DFT results

DFT-r2SCAN run on C1 W1 (space group P-6m2, No. 187), In diffusion via vacancies, C-site substitutional–vacancy pair, vacancy also on the C site finished: Bader charge of In (at the transition state) = 0.10 e, magnetic moment of In (at the transition state) = 0 μB, relaxation volume (at the transition state) = 18.6 Å³, shortest In-C distance (at the transition state) = 2.09 Å, shortest In-W distance (at the transition state) = 2.36 Å
rev-vdW-DF2 run on MoOCl4* → MoCl4* + O* on Mo(110) already carrying 5.3 × 10¹⁴ H adatoms/cm², cell cross-section 1.12 nm^2 (remark: this method missed its lab check on clean surfaces' barriers; the saddle has no imaginary mode on a rigid slab; any barrier to entering the layer is left out; the top lies below the separated reactants or products) finished: energy of the transition state relative to the gas-phase reactant = -5.85 eV
rev-vdW-DF2 run on dissociation of CH3CH(CH2)CH3* into CH3C(CH2)CH3* and H* on the Al-terminated θ-CuAl2(001) surface precovered with 8.2 N atoms/nm², cell cross-section 1.46 nm^2 (remark: this method missed its lab check on clean surfaces' barriers; the layer has a lower arrangement that the search missed; the surface itself rearranges; the layer rearranges into a higher form than its reference, and a lower one may exist; the search may have missed a lower arrangement of the layer; may include a further rebuilding of the surface) finished: energy of the transition state less that on the clean surface, both relative to the gas = -0.07 eV
PBE0-D3(BJ) run on gas-phase reaction Cu(P(CH3)3)Cp → Cu(P(CH3)3) + Cp (remark: not checked against measurements) finished: reaction entropy at 298 K and 1 bar = 189 J/(mol K)
DFT-PBEsol run on a single Ta adatom on Pd(100) finished: distance to the nearest Pd atom (at the easiest hop's saddle) = 2.24 Å, height above the clean surface's outermost atom (at the easiest hop's saddle) = 1.44 Å, Bader charge (at the easiest hop's saddle) = 1.10 e, magnitude of its Hirshfeld spin moment (at the easiest hop's saddle) = 0.00 μB
HSE06-D3(BJ) on r2SCAN+rVV10 geometries run on 6-layer stack of BN in Ab Ca Ab Bc Ca Ab stacking, stacking notation starts at the bottom, capitals mark anions (remark: not checked against measurements) finished: electrostatic potential step (vacuum above minus below) = 355.0 mV, out-of-plane 2D polarization (positive upward) = 3.143 pC/m
ωB97M-V//ωB97X-D3(BJ) run on the gas-phase dissociation Sb(tBu)Cl2⁺ → SbCl2⁺ + tBu (remark: not checked against measurements) finished: dissociation energy at 0 K = 2.13 eV
DFT-PBEsol run on O interstitial at the Al-terminated θ-CuAl2(001)–Ta-terminated WC-type TaN(0001) coincidence interphase boundary, one solute per 1.08 nm² of interface, lattice-matched at 3:15 surface cells with a 15° twist, mismatch strain of 0.1% and -3.7% taken up by TaN (remark: the same calculation in r2SCAN missed its lab check; an idealized interface, with no sites tried inside the TaN; the conductor would break within itself first; the fracture surfaces are metastable) finished: Rice-Wang change in the work of separation per solute atom (negative if embrittling) (solute on the TaN fracture surface) = -1.01 eV
DD-r2SCAN run on ordered Hf0.5Zr0.5O2 (space group Pc, No. 7), Ge incorporated on the Hf sublattice, total magnetic moment 1 μB for q = +1 and 0 μB for q = 0 (remark: the host also self-traps holes; from an extrapolated curve; such barriers missed their lab check, and real ones can be far lower) finished: classical capture barrier from the configuration-coordinate curves (hole capture at charge 0) = 0.01 eV, Marcus capture barrier (hole capture at charge 0) = 0.02 eV
dielectric-dependent r2SCAN hybrid on r2SCAN geometries run on Si (space group Fd-3m, No. 227), Au on Si's site at the perfect screw dislocation, Burgers vector 1/2⟨110⟩, line along ⟨110⟩, core structure: glide set, reconstructed with a double period, one defect per 15.4 Å of line (remark: the same calculation in r2SCAN missed its lab check) finished: binding energy to the dislocation (positive if they attract, charge 0) = 1.60 eV
r2SCAN+rVV10//rev-vdW-DF2 run on elementary step *SiHI3 → *SiHI2 + *I on tetragonal-phase MoSi2(110) with mixed Mo/Si termination (remark: not checked against measurements) finished: reaction energy (each species adsorbed separately) = -0.61 eV
DFT-HSE06 run on sinoite (Si2N2O), Bi incorporated on the Si sublattice, charge 0, spin 1/2, about C1 symmetry, nucleus: Si with 1 O at 1.61 Å and 3 N at 1.68 to 1.75 Å, 4.83 Å from the atom with the most spin (remark: the isotropic part lacks core polarization) finished: principal ²⁹Si hyperfine value (smallest in size) = 4.42 MHz, principal ²⁹Si hyperfine value (middle in size) = 8.14 MHz, principal ²⁹Si hyperfine value (largest in size) = 8.58 MHz